{"compound": "Pca2₁ ZrO2 with 6.25% Gd on cation sites, compensated by vacancies on 1.56% of O sites", "system": "clamped to the polar phase's (001) plane at -1% biaxial strain, in its own lowest orientation, one quasi-random Zr30Gd2O63 cell", "method": "HSE06 on r2SCAN+rVV10 geometries", "remark": "not checked against measurements", "relative energy (polar Pca2_1 film = 0) [meV per formula unit]": 0.0}
{"compound": "an adlayer of atomic O on Hf/N-terminated HfN(100)", "system": "1.03 nm² cell", "method": "RPBE//rev-vdW-DF2", "remark": "not checked against measurements; the surface itself rearranges; at best metastable in rev-vdW-DF2; the program warned about an electronic state; may be far too high, as forms that rebuild the surface were set aside", "average formation energy per adsorbed species at 5.8 per square nanometre, relative to O2 in the gas phase [eV]": -3.50, "average formation energy per adsorbed species at 6.8 per square nanometre, relative to O2 in the gas phase [eV]": -3.32}